Within r²SCAN, an O atom (bonded to 2 In and 1 Ga; to 3 In and 1 Ga without the defect; 3.08 Å from the defect) at an O vacancy (charge +2; the missing O was bonded to 2 In and 1 Ga; nearest metals Ga at 2.1 Å, In at 2.4 Å, In at 2.8 Å, Ga at 3.5 Å and In at 3.8 Å) in a-InGaZnO4 (cooling rate 270 K/ps) (remark: such values missed their lab check; a learned potential made the glass; includes a lasting rearrangement of the glass) is found to have a quadrupole coupling C_Q of ¹⁷O of 3.55 MHz and a field-gradient asymmetry η of 0.58.